{"compound": "titanium aluminide", "space_group": "No. 123", "system": "S bound to the Al vacancy, S next to 8 Ti and 4 Al", "method": "DFT-r2SCAN", "remark": "run without spin, though r2SCAN would give the crystal moments", "smallest ħω of the three localized S modes in a rigid host lattice [meV]": 15, "S vibrational energy ħω (middle of three modes, frozen host lattice) [meV]": 15, "energy of the highest of the three local vibrational modes of S in a frozen host lattice [meV]": 15}